[PET-OMAD-S (machine-learned potential)] Y2GaN3 (space group Cm, #8): volume = 15 Å³ per atom
[PBE] Rb2CrF6 (space group Fm-3m, #225), (001) in-plane biaxial strain of +2%: net spin moment = 0.2 μB per atom
[PET-OMat-S (machine-learned potential)] Al2NP (space group R3m): volume = 15 Å³ per atom
[PBEsol] Cs2AgCoF6 (space group Fm-3m, #225): spin polarization near EF = -71.36 %, maximum spin magnetic moment on a single atom = 2.859 μ_B
[LDA] AlGaB2P4 (space group P-42m, #111): volume = 15 Å³ per atom
[PBE+D3(BJ)] CuAu-ordered GaAlN2 (space group P-4m2, #115): frequency of the lowest Γ-point optical mode (negative values denote imaginary frequencies) = 250.6 cm^-1
[r2SCAN] rutile (TiO2): calculated E_gap = 2.2 eV; vs experimental value: band gap = 3.0 eV (rutile)
[LDA] ScB5P6 (space group Amm2): calculated E_gap = 0.0 eV